DFT results

When interstitial H (charge +1; 0.8 Å into the amorphous SiO2 from the interface at the C face (000-1) of 4H-SiC; nearest its centre are H at 0.0 Å, O at 1.0 Å and O at 1.5 Å) in a stack of nitrided SiO2 on the 4H-SiC{0001} faces is calculated with PBEsol on HSE06 geometries (remark: atoms' shifts narrowly missed their lab check; one small model of the interface), the change in Si 2p binding energy on introducing the defect (initial-state model, single atom, higher in value of 2 kinds of site 2.6 Å from the defect centre) is 0.88 eV, the change in initial-state O 1s binding energy caused by the defect at one atom 2.6 Å from its centre is 1.11 eV, the change in initial-state C 1s binding energy caused by the defect at one atom 2.9 Å from its centre is 0.58 eV, the change in O 1s binding energy on introducing the defect (initial-state model, single atom, lower in value of 2 kinds of site 3.0 Å from the defect centre) is 0.62 eV, the change in O 1s binding energy on introducing the defect (initial-state model, single atom, higher in value of 2 kinds of site 3.0 Å from the defect centre) is 0.86 eV and the change in initial-state Si 2p binding energy caused by the defect at one atom 3.0 Å from its centre is 0.52 eV.
We ran PBEsol on HSE06 geometries on a substitutional yttrium impurity at the silicon site in β-silicon nitride [P6_3/m] (charge 0, spin 1/2, about Cs symmetry, nucleus: Si with 4 N at 1.70 to 1.73 Å, 1.73 Å from the atom with the most spin) and found that its site spin magnetisation (Voronoi-cell integration) is 0.006 electrons.
We ran DFT-HSE06 on interstitial Cu in wurtzite CdS [P63mc] and found that its d_NN(Cu–S) at q = +1 is 2.31 Å.
When cyclo[C(CHCH)CH(O)CHCHCHCH](ads) + O(ads) → cyclo[C(CHC)CH(O)CHCHCHCH](ads) + OH(ads) on Ru(10-11) is calculated with optB88-vdW//rev-vdW-DF2 (remark: not checked against measurements), the surface reaction energy ΔE, each adsorbate in its own cell is 0.20 eV.